Computed values

Calculations on a (001)-oriented surface of rock-salt magnesium monoxide (film 10.5 angstroms in thickness) with HSE06@PBE yield an ionization potential of 6.50 eV. In the lab, MgO (Fm-3m) shows an ionisation energy of 9.1 eV (UPS).
With DFT-PBEsol, we obtain for a (010)-oriented surface of Ti₂SO [#44] (film 6.1 angstroms in thickness) a surface energy of 1.63 J/m2.
Calculations on a neutral Si vacancy (site 4 of 5) in W3MoGeSi7 [Pmm2] (24-atom cell, from the pure elements) with PET-OMat-S (machine-learned potential) yield a formation energy of 2.31 eV.
Calculations on Ge on the N site in calcium nitride chloride [#166] (site fraction 1/7) with DFT-r2SCAN yield a substitution energy of 3.78 eV.
Calculations on CsRbAgInCl6 [F-43m] with revPBE yield a bulk modulus of 22 GPa.
With DFT-PBEsol, we obtain for a (110)-oriented surface of cupric telluride [#225] (film 3.8 angstroms in thickness) a work function of 5.04 eV.
Calculations on Cu substituting for Ag in AgAl6 [C2/m] (1 in 4) with DFT-PBEsol (remark: doubtful) yield a density of states within about 0.4 eV of the Fermi level of 0.371 states/eV per atom.
With DFT-PBEsol, we obtain for GeSn7 [P-43m] a density of states within about 0.4 eV of the Fermi level of 0.107 states/eV per atom.
With DFT-r2SCAN, we obtain for a (100)-oriented surface of Ga₂AlAs₃ [#44] (film 6.0 angstroms in thickness) an electron affinity of 4.82 eV.
With SevenNet-l3i5 (machine-learned potential), we obtain for LaLuY₂O₆ [#6] a shear modulus (Hill average) of 39.73 GPa, a Young's modulus (Hill average) of 108.0 GPa, a highest zone-centre vibration of the computed cell of 569.9 cm⁻¹, an energy of mixing from LaYO3 and LuYO3 in the P2/m structure of 5.281 meV/atom, a Poisson's ratio (Hill average) of 0.360 and a longitudinal speed of sound in a polycrystal of 5.159 km/s.
Calculations on Bi substituting for Te (site 1 of 4) in ZrGeTe4 [Cmc21] (1 in 24) with PBE+D3(BJ) (remark: doubtful) yield a substitution energy of 0.67 eV.
With DFT-PBEsol, we obtain for a (11-20)-oriented surface of Al₂PAs [#160] (film 9.9 angstroms in thickness) a surface energy of 0.89 J/m2.
With DFT-PBE, we obtain for a neutral missing S atom in Zn₂STe [#115] (32-atom simulation cell) a computed widest gap near the Fermi level of 1.470 eV and a computed gap between filled and empty levels of 1.470 eV. Experiment gives undoped ZnS0.5Te0.5 (alloy) a band gap of 2.36 eV.
With PET-OMat-S (machine-learned potential), we obtain for NaIn₂ [#191] a volume of 27.0 Å³/atom.
With HSEsol, we obtain for Pd₄Te₃SeS₄ [#1] (remark: doubtful: it includes the strain energy of another functional's geometry) an energy of mixing from PdSeS and PdTeS in the Pca21 structure of -25.17 meV/atom.
With DFT-PBEsol, we obtain for a neutral missing O atom (next to 2 Nb) in barium aluminum niobate [#123] (30-atom simulation cell) (remark: doubtful: the moment doesn't fit the electron count, so bands are partly filled on this k-mesh) a net spin moment of the cell of 1.251 μB and a largest spin moment on one atom of 0.220 μB.